Simulation summary

Within r2SCAN+rVV10, RuAs4 [P21/c, No. 14] is found to have a density of 7.12 g/cm³, an energy above competing phases of 59 meV/atom and a cohesive energy of 4.01 eV/atom.
MgTi(PO4)2 [C2/m, No. 12] was studied in DD-r2SCANH, where its excess of the least direct gap over the band gap by DD-r2SCANH equals 0.01 eV.
Within r2SCAN+rVV10, copper aluminum ditelluride [P-4m2, No. 115] is found to have a formation energy of -0.39 eV/atom.
Ge9Si [I-4, No. 82] was studied in HSE06 hybrid DFT, where its calculated least direct gap equals 1.10 eV.